anatase hafnium(IV) oxide
functional: DFT-LDA
remark: doubtful: it includes the strain energy of another functional's geometry
energy difference ΔE with respect to the fluorite structure: 11.63 meV atom⁻¹